DFT results

[HSE06 on r2SCAN geometries] amorphous form of InGaZnO4, O atom (bonded to 1 In, 1 Ga and 1 Zn; 3.56 Å from the defect) at interstitial H (charge +1; as a hydroxyl; nearest metals Zn at 2.5 Å, Zn at 2.5 Å, In at 2.6 Å, In at 2.8 Å and In at 3.1 Å) (remark: such values missed their lab check; a learned potential made the glass; includes a lasting rearrangement of the glass): C_Q(¹⁷O) = 5.17 MHz
[LAK on r2SCAN geometries] amorphous In-Ga-Zn oxide (In:Ga:Zn = 1:1:2), O atom (bonded to 2 In, 1 Ga and 1 Zn; 3.20 Å from the defect) at an O vacancy holding one H (charge -1; as H on metal; the missing O was bonded to 2 In and 2 Zn; nearest metals In at 1.7 Å, Zn at 1.9 Å, Zn at 2.0 Å, Zn at 2.6 Å and Zn at 3.3 Å) (remark: such values missed their lab check; a learned potential made the glass; it may ionize in a larger cell; metals trap two of the electrons, and in HSE06 such forms are almost never as stable as charge +1; includes a lasting rearrangement of the glass): C_Q(¹⁷O) = 2.09 MHz
[r2SCAN] In-Ga-Zn oxide (amorphous, 2:1:1 metal atomic ratio), O atom (bonded to 2 In and 2 Ga; 3.06 Å from the defect) at interstitial H (charge +1; as a hydroxyl; nearest metals In at 2.5 Å, Ga at 2.7 Å, In at 2.7 Å, In at 2.8 Å and In at 3.1 Å) (remark: such values missed their lab check; a learned potential made the glass): C_Q(¹⁷O) = 2.32 MHz, asymmetry parameter of the nuclear quadrupole interaction = 0.53
[r2SCAN with semicore states] amorphous ternary oxide containing indium and zinc in a mole ratio of 1 to 1, O atom (bonded to 2 In and 2 Zn at 1.93 to 2.24 Å), non-defective cell, melt-quench realization 4 (remark: such values missed their lab check; a learned potential made the glass): C_Q(¹⁷O) = -1.75 MHz
[LAK on r2SCAN geometries] In-Ga-Zn oxide (amorphous, 1:3:2 metal atomic ratio), O atom (bonded to 2 In, 1 Ga and 1 Zn; 2.54 Å from the defect) at interstitial H (charge +1; as a hydroxyl; nearest metals Ga at 2.5 Å, Zn at 2.6 Å, Zn at 2.6 Å, Zn at 2.7 Å and Zn at 2.7 Å) (remark: such values missed their lab check; a learned potential made the glass): C_Q(¹⁷O) = -3.08 MHz
[HSE06 on r2SCAN geometries] amorphous ternary oxide containing indium and zinc in a mole ratio of 1 to 3, O atom (bonded to 1 In and 3 Zn at 1.91 to 2.15 Å), non-defective cell, melt-quench realization 2 (remark: such values missed their lab check; a learned potential made the glass; the sign means little, as η is near 1): C_Q(¹⁷O) = -1.63 MHz
[LAK on r2SCAN geometries] In-Ga-Zn oxide (amorphous, 1:1:4 metal atomic ratio), O atom (bonded to 4 Zn; 2.92 Å from the defect) at interstitial H (charge +1; as a hydroxyl; nearest metals Zn at 2.3 Å, Zn at 2.4 Å, Zn at 2.4 Å, Zn at 2.6 Å and Zn at 2.7 Å) (remark: such values missed their lab check; a learned potential made the glass; includes a lasting rearrangement of the glass): C_Q(¹⁷O) = 3.03 MHz